Crystal & Symmetry & Method & Single-axis r.m.s. atomic displacement √⟨u²⟩ of Ni at T = 298 K (r2SCAN meta-GGA) [Å] \\
\hline
TaNiGa & Pnma & r2SCAN, harmonic & 0.07 \\